Simulation summary

| Formula | Symmetry | System | Functional | Result |
|---|---|---|---|---|
| GaAu2 | Fm-3m | - | SCAN | density of states within about 0.2 eV of the Fermi level 0.329 states/eV per atom; mean Fermi velocity 13.27 10⁵ m/s |
| BaAg2VTeS2Se | P1 | on the lattice of BaAg2HfTeS2Se | EV93 | density of states within about 0.2 eV of the Fermi level 0.426 states/eV per atom; spin polarisation near the Fermi level 100 %; largest spin moment on one atom 1.123 μB |
| Y4ScSb5 | I4/m | - | DFT-r2SCAN | density of states within about 0.2 eV of the Fermi level 0.122 states/eV per atom |
| Ni3Pt4Pd | I4/mmm | +0.5% biaxial strain in the (110) plane | DFT-PBEsol | density of states within about 0.2 eV of the Fermi level 1.527 states/eV per atom; spin polarisation near the Fermi level -33.48 %; largest spin moment on one atom 0.741 μB; energy relative to the unstrained cell 0.786 meV/atom; mean in-plane stress, positive in tension 1.929 GPa |